DFT results

Crystal & System & Functional & Remark & Result \\
\hline
otherwise H-covered Si(110) & band of the Si-H stretch of SiH bonded to Ge and two Si (one mode per cell) at the reacting site after the step Cl* + H* → HCl(g) (at two bonded surface atoms (Ge-Cl and Ge-H)), 1.3 nm² cell & PBEsol & not checked against measurements; the product may have lower forms; rough, from few k-points & infrared intensity (per cell, summed over both in-plane directions) 77 km/mol \\
α-cristobalite SiO2(101) with 4.9 single silanols per nm² & band of the bend of OH bonded to Si (mixed with the Si-O stretch of OH bonded to Si; one mode per cell) at the reacting site before the step O-SiH3* + H2O → O-SiH2(OH)* + H2 (earlier: SiH3(NiPr2) binds at O-H and loses NiPr2 as HNiPr2), 1.6 nm² cell & rev-vdW-DF2 & not checked against measurements & infrared intensity (per cell, field normal to the surface) 59 km/mol \\